Simulation summary

* NiPd3Au3Al [C2/c]: r2SCAN mean distance from Pd to its 12 nearest neighbours 2.787 Å, mean distance from Ni to its 12 nearest neighbours 2.778 Å
* orthorhombic CoNi<sub>5</sub>PdSb [No. 24]: r2SCAN mean distance from Pd to its 12 nearest neighbours 2.617 Å
* Pd3Pt3AlIn [C2/m]: r2SCAN mean distance from Pd to its 12 nearest neighbours 2.790 Å, mean distance from Pt to its 12 nearest neighbours 2.790 Å